DFT results

PbGeP2 [I-42d] by r2SCAN meta-GGA => onset of strong absorption (10 per μm) 1.319 eV, reflectance at 589 nm 53.68 %, extinction coefficient at 589 nm 2.889, refractive index at 193 nm 0.972, extinction coefficient at 193 nm 2.327
PuAl3 [Pm-3m] by OFR2 => formation energy -0.43 eV per atom; vs lab value: PuAl3 (phase not stated): formation enthalpy -180.8 kJ/mol